Computed values

| Crystal | Space group | Case | Method | dNN(Mo–O) at q = +2 [Å] | dNN(Mo–O) at q = +1 [Å] | dNN(Mo–O) at q = 0 [Å] | dNN(Mo–O) at q = -1 [Å] | dNN(Mo–O) at q = -2 [Å] |
|---|---|---|---|---|---|---|---|---|
| rhombohedral LaAlO3 | R-3c | interstitial Mo | HSE06 hybrid DFT | 2.02 | 2.04 | 2.12 | 2.14 | 2.21 |